First-principles data

With PET-OMAD-S (machine-learned potential), we obtain for B2 AlPd (+1.6% strain applied along the [110] axis) a strain energy of 1.631 meV/atom and a longitudinal stress in uniaxial tension (+) or compression (−) of 2.372 GPa.
Calculations on GaBNP (P-6m2, #187) (under biaxial strain of +1% in the (0001) plane, other dimensions fixed) with PBE+D3(BJ) yield a hole effective mass (harmonic mean over directions) of 0.258 m_0, a strain energy of 5.041 meV/atom and an average in-plane stress (σ_xx + σ_yy)/2 (tensile > 0) of 5.197 GPa.
Calculations on SrCaF4 (P4/mmm, #123) with GW (G₀W₀@PBE) yield a calculated minimum vertical band gap of 10.05 eV.
Calculations on Zn4S2SeTe (P3m1, #156) (ordered P3m1 structure with 10% unlike-atom pairs) with PET-OMat-S (machine-learned potential) yield an E_form of -0.66 eV atom⁻¹.
Calculations on Ge2Si (I-4m2) (+2% biaxial strain in the (001) plane) with MACE-MPA-0 (machine-learned potential) yield a lowest zone-center optical phonon frequency (negative if imaginary) of 90.24 cm^-1.
With DFT-PBEsol, we obtain for wurtzite GaSb (P63mc) (+2% biaxial strain in the (10-10) plane, other dimensions held) a strain energy of 7.803 meV/atom and an average in-plane stress (σ_xx + σ_yy)/2 (tensile > 0) of 2.276 GPa.
Calculations on InAlSe3 (R-3) with SevenNet-0 (machine-learned potential) yield an elastic constant C11 of 85.60 GPa, an elastic constant C12 of 67.81 GPa, an elastic constant C13 of 37.46 GPa, an elastic constant C33 of 68.06 GPa and an elastic constant C44 of -2.08 GPa.
With SCAN, we obtain for Pb5Sb (R32, #155) a calculated bandgap energy of 0.00 eV.
With DFT-PBE, we obtain for SnSi3C2Ge2 (Cm, #8) a density of electronic states g(E) within roughly 0.2 eV on either side of the Fermi level of 0.086 states/eV per atom.
With MACE-MPA-0+D3(BJ) (machine-learned potential), we obtain for Ba3ZrTi2O9 (Cmmm, #65) (+1.5% strain applied along the [100] axis) a strain energy of 2.361 meV/atom and a longitudinal stress in uniaxial tension (+) or compression (−) of 3.666 GPa.
Calculations on AuBiO2 (P4mm, #99) (in the AgBiO2 lattice) with PBE+D3(BJ) yield an average Fermi velocity of 2.274 10⁵ m/s.
Calculations on Si2GeSn (P-4m2, #115) (-1% strain applied along the [001] axis) with DFT (LDA) (remark: without LO-TO splitting) yield a maximum zone-center phonon frequency (no LO-TO splitting) of 378 cm^-1.
Calculations on RuFe (Pm-3m) with DFT-PBEsol yield a magnetic moment per atom of 1.48 μ_B/atom.
With PBE+D4, we obtain for KLaBi (I4/mmm, #139) (shear strain of +6.75% between the [001] and [100] directions) a density of electronic states g(E) within roughly 0.2 eV on either side of the Fermi level of 0.669 states/eV per atom.
Calculations on Ca2GdBiO6 (Fm-3m, #225) with PBE+U yield a magnetic moment per atom of 0.70 μ_B/atom.
With DFT-PBEsol, we obtain for strontium lanthanum gallate (I4mm, #107) ((110) plane strained biaxially by +1.5%) an average electron effective mass of 0.66 m_0.